Calculated properties

According to rVV10, C14H8N2 (P21, No. 4) (remark: doubtful: this method may have relaxed the cell to another structure than the given one; without LO-TO splitting) has a highest-frequency Γ mode without LO–TO splitting of 3151 cm^-1.

According to MACE-MPA-0 (machine-learned potential), Hf4CN2 (P1, No. 1) (P1-ordered, unlike-pair fraction 25%) has an average volume per atom of 14 Å^3/atom.

According to r²SCAN, SnNi7 (Fm-3m, No. 225) (pressurized to 1.5 GPa) has a net spin moment of 0.5 μB/atom.

At the WC level, Al3CoRh2 (P4/mmm, No. 123) (remark: doubtful: the smearing may have much effect on the result) shows a net spin moment of 0.0 μB/atom.

According to r2SCAN+D3(BJ), AgCaTeCl (R-3m, No. 166) has a hole effective mass m_h* harmonically averaged over directions of 0.567 m0.

At the r2SCAN+rVV10 level, CSe2 (P42/mnm) (at 2 GPa) (remark: without LO-TO splitting) shows a highest-frequency Γ mode without LO–TO splitting of 1297 cm^-1.

According to rVV10, CrMoS4Cl (P4/nmm) has a B_0 of 35 GPa.

At the r²SCAN level, Pt2TiY (P4/mmm, No. 123) (at the lattice parameters of YHfPt2) shows a B_0 of 104 GPa.

At the PBEsol level, ReAu3Cu (C2/c) (on the lattice of MnAu3Cu) shows a net spin moment of 0.2 μB/atom.

According to MACE-MPA-0 (machine-learned potential), Co5Ti3 (Cmmm, No. 65) (under uniaxial strain of -0.5% in the [001] direction) has an average volume per atom of 12 Å^3/atom.

According to PET-OMat-S+D3(BJ) (machine-learned potential), Al2GaPAs2 (Imm2, No. 44) ((100) biaxial strain, ε = -3%) has an E(ε) − E(0) of 19.05 meV/atom and a direction-averaged in-plane stress σ_ip (positive for tension) of -4.734 GPa.

At the LDA level, Sn2GeSeTe2 (P3m1, No. 156) shows a hole effective mass m_h* harmonically averaged over directions of 0.289 m0.

At the HSE06 level, PdV3N (Pm-3m, No. 221) shows a formation energy from the elements of -0.7 eV/atom.

At the PET-OMat-S (machine-learned potential) level, Pb2ZnFeO6 (R3, No. 146) (under uniaxial strain of +1.5% in the [0001] direction) shows an E(ε) − E(0) of 1.156 meV/atom and a σ_uniaxial (tensile > 0) of 2.014 GPa.

At the MEAM (force field) level, Ni7Co (Fm-3m, No. 225) ((001) biaxial strain, ε = -0.5%) shows an E(ε) − E(0) of 0.435 meV/atom and a direction-averaged in-plane stress σ_ip (positive for tension) of -1.283 GPa.

According to r²SCAN, Al5In2As4Sb3 (R3m, No. 160) (under uniaxial strain of -0.75% in the [0001] direction) has an average volume per atom of 27 Å^3/atom.

According to mBJ, YGeTaO6 (P312) has a hole effective mass m_h* harmonically averaged over directions of 2.557 m0 and a median optical excitation energy of 10.52 eV.

According to LDA, BiNa5O5 (C2/m, No. 12) has a conduction-band effective mass of 0.34 m0.

According to r²SCAN, Fe4CuV5 (P4/mmm, No. 123) (remark: doubtful: it relaxed to a cell whose proportions differ from the given one's by over 8%) has an average volume per atom of 13 Å^3/atom.

According to PET-MAD-S 1.6 (machine-learned potential), PbMg2Se2Te (Cmc21, No. 36) (remark: doubtful: it relaxed to a cell whose proportions differ from the given one's by over 8%) has a lowest ω_opt(Γ) (< 0 if imaginary) of 38.06 cm^-1.

At the TASK level, KNaCdSnS4 (I-4) (+1.5% shear strain between [100] and [001]) shows a computed minimum direct band gap of 3.617 eV.

At the LDA level, CoNbW6Ta2 (Amm2, No. 38) shows a net spin moment of 0.2 μB/atom.

According to TPSS, SnIn4Ag3 (P4mm, No. 99) has a computed electronic band gap of 0.0 eV.

According to HISS, TiV2Mn (Fm-3m) has an average volume per atom of 13 Å^3/atom.